Simulation summary

According to r2SCAN, AlAs2In3Sb2 in P3m1, no. 156 (under uniaxial strain of +2% in the [0001] direction) has a lattice constant a of 4.371 Å, a lattice parameter c of 14.81 Å, a density ρ of 5.184 g/cm^3, an average distance from each atom to its closest neighbor of 2.661 Å, a minimum distance from Sb to its nearest neighbors of 2.771 Å and a first-shell Sb bond distance (max.) of 2.867 Å.